Calculated properties

BeZnTe2 [Pmc21] by r²SCAN+D3(BJ)-ATM (remark: doubtful: it includes the strain energy of another functional's geometry) → ΔEf -0.5 eV per atom
manganese hexafluorozirconate (MnZrF₆) [Fm3̄m, #225], at the lattice parameters of MnTiF₆ by AM05 (remark: without LO-TO splitting) → highest optical phonon frequency at Γ 729 cm-1
VCo [Pm3̄m, #221], at the lattice parameters of VRu by HSEsol (remark: without LO-TO splitting) → highest optical phonon frequency at Γ 237 cm-1
TiNb₂Ru₃ [P4/mmm, #123] by PET-OMAD-S (machine-learned potential) → ΔEf -0.4 eV per atom
KF₃ [R3̄m, #166] by PET-MAD-S 1.6 (machine-learned potential) → minimum optical phonon frequency ω_min at the Γ point (imaginary modes negative) 132.0 cm-1
GaB₂N₂P [I4̄m2, #119], biaxial ε∥ = -0.5%, (110) plane by SevenNet-0 (machine-learned potential) (remark: doubtful: it relaxed to a cell whose proportions differ from the given one's by over 8%) → volume per atom 9 A^3/atom
TiNb2Sb [Ama2] by revTPSS → density of electronic states g(E) within roughly 0.2 eV on either side of the Fermi level 1.162 states/eV per atom
Ag₂Li₂SrP₂ [R3̄m, #166] by GGA-PBEsol → Voigt–Reuss–Hill shear modulus 34.59 GPa, aggregate Young's modulus Y (VRH) 87.42 GPa, elastic constant C11 117.8 GPa, elastic constant C12 35.62 GPa, elastic constant C13 30.68 GPa
La₃NiAg₂ [P4/mmm, #123] by MACE-MPA-0 (machine-learned potential) → volume per atom 26 A^3/atom
Ta₂CrCo [Fm3̄m, #225] by HSE (remark: without LO-TO splitting) → highest optical phonon frequency at Γ 278 cm-1
PtN₂O₂ [R3̄m, #166] by HSE06+D3 → volume per atom 14 A^3/atom
gamma-molybdenum monocarbide by r²SCAN → a-axis length 2.915 Å, lattice constant c 2.821 Å, density ρ 8.637 g/cc, mean nearest-neighbour distance 2.196 Å, mean interatomic distance between carbon and its 6 nearest neighbouring atoms 2.196 Å; vs experiment: a = 2.898, c = 2.809 Å (WC type, 298 K), density 8.65 g/cm³ (γ, hexagonal)
tetradymite-type Bi₂Te₂Se [R3̄m, #166], uniaxial strain ε = -3% along [11̄00] by optB86b-vdW → volume per atom 32 A^3/atom
InGaPSb [P3m1, #156] by r²SCAN → density of electronic states g(E) within roughly 0.2 eV on either side of the Fermi level 0.111 states/eV per atom
Sc₂InN₃ [P3̄m1, #164] by HSE → theoretical Eg^dir 3.305 eV
lead pyroantimonate (Pb₂Sb₂O₇) [Imma, #74] by GGA-PBEsol → transverse elastic wave velocity in the polycrystal 2.953 km/s, elastic-constant Debye temperature TD 406.8 K